Calculated properties

formula & space group & system & functional & remark & result & lab value \\
\hline
1T-NbS2 & P-3m1 & - & LDA+SOC & - & DOS within ~0.2 eV of E$_{F}$ 0.613 states/eV per atom; average v$_{F}$ 4.406 10⁵ m/s & - \\
Ni$_{5}$CuSb$_{2}$ & No. 160 & R3m-ordered, unlike-pair fraction 25% & GGA-PBEsol & - & volume 13 Å^3/atom & - \\
Mg$_{6}$CuGa & No. 38 & [100]–[010] shear strain: +2.25% & revTPSS & doubtful: the k-mesh, or the interpolation on it, may be too coarse & DOS within ~0.2 eV of E$_{F}$ 0.291 states/eV per atom & - \\
C$_{6}$H$_{3}$I$_{2}$NTe$_{3}$ & No. 2 & - & r²SCAN & doubtful: the gap is so narrow that the bands may be crossed or inverted & calculated E$_{gap}$ 0.0 eV & - \\
SrIr$_{3}$In$_{2}$ & No. 191 & - & r2SCAN+rVV10 & doubtful: it includes the strain energy of another functional's geometry & E$_{form}$ -0.2 eV/atom & - \\
Cu4BeZnGe2Se6Te2 & Pm & +1.6% biaxial strain in the (001) plane, other dimensions held & r²SCAN & - & average nearest-neighbor distance ⟨d$_{NN}$⟩ 2.417 angstrom; shortest Cu–neighbor distance in the first coordination shell 2.419 angstrom; maximum first-shell Cu–neighbour separation r$_{max}$ 2.557 angstrom & - \\
NbMoWReSe8 & Pmm2 & - & GFN1-xTB (tight binding) & - & DOS within ~0.4 eV of E$_{F}$ 0.476 states/eV per atom & - \\
BaGe3O4 & P-62c & +0.8% biaxial strain in the (10-10) plane & GGA-PBEsol & - & conduction-band effective mass 0.49 m_0 & - \\
CdGa$_{7}$ & No. 225 & - & GAM & - & calculated E$_{gap}$ 0.0 eV & - \\
CIN & No. 160 & at 2 GPa & HSE06+D3 & - & conduction-band effective mass 0.78 m_0 & - \\
CaPdAgSi$_{2}$ & No. 119 & - & GGA-PBEsol & - & DOS within ~0.2 eV of E$_{F}$ 0.432 states/eV per atom; polycrystalline shear modulus in the Voigt-Reuss-Hill approximation 45.09 GPa; VRH Young's modulus 118.4 GPa; stiffness matrix element C11 162.9 GPa; stiffness matrix element C12 53.37 GPa; stiffness matrix element C13 87.69 GPa & - \\
RbHg$_{2}$ScTe$_{4}$ & No. 23 & - & sX-LDA & - & conduction-band effective mass 0.45 m_0 & - \\
zinc silicate-V & No. 74 & -3.6% equibiaxial strain in (100), other strain components zero & HSE & - & calculated E$_{gap}$ 4.6 eV & unstrained Zn2SiO4 (willemite, R-3): band gap 5.4 eV \\
SiO$_{2}$ (silica) & No. 141 & - & HSE & - & calculated E$_{gap}$ 8.5 eV & SiO2 (amorphous, fused silica): band gap 9.0 eV (298 K) \\
GeSiCSn & No. 24 & +2% [010] uniaxial strain & GW (G₀W₀@r2SCAN) & - & calculated E$_{gap}$ 0.9 eV & - \\
LiLa$_{2}$TaO$_{6}$ & No. 14 & [100]–[010] shear strain: +2.4% & HSE & - & calculated E$_{gap}$ 5.6 eV & - \\